Computed values

At the DFT-PBE level, a 2D slab of TaMoS4 shows a mean NN distance of 2.436 Å, a thickness excluding van der Waals radii of 3.123 Å, a unit-cell parameter a of 3.275 Å, a unit-cell parameter b of 5.684 Å and an average S-site bond length (3 nearest neighbors) of 2.447 Å.
At the DFT-PBE level, alpha-quartz GeO2 (remark: doubtful) shows a mean NN distance of 1.766 Å.
According to DFT-PBE, Li2HfWO6 (space group No. 146) (+3.6% strain along the [0001] axis, no transverse cell relaxation) has a mean NN distance of 1.979 Å, a d_min(Hf–first shell) of 2.013 Å and a maximum distance from Hf to its first-shell neighbors of 2.208 Å.
At the DFT-PBEsol level, Au2Nb3S6Te (space group Amm2) (on the lattice of Ag2Nb3S6Te) shows a mean NN distance of 2.466 Å and an average Au-site bond length (2 nearest neighbors) of 2.464 Å.